{"compound": "Sb substituting for Si at the (110) twin boundary in MnP-type NiSi", "system": "one solute atom per 0.68 nm²", "method": "r²SCAN", "remark": "not checked against measurements", "E_seg at the most stable segregation site, relative to a substitutional site in bulk NiSi (negative if bound) [eV]": -0.21}